Pb3Sn2SSe4 (space group I4/mmm)
functional: r2SCAN
length of lattice vector a: 4.297 Å
c-axis lattice parameter: 30.38 Å
mass per unit volume: 7.147 g/cm³
mean nearest-neighbour distance: 3.006 Å
shortest interatomic distance d<sub>min</sub>: 2.951 Å